r²SCAN+rVV10 predicts that Cs8AuTl6In5 (R-3c) has a net spin moment of 0.00 μ_B/atom.